Within DFT-PBEsol, ordered In0.6Al0.4P0.6As0.4 (R3m) is found to have a theoretical direct gap Eg,dir of 0.627 eV.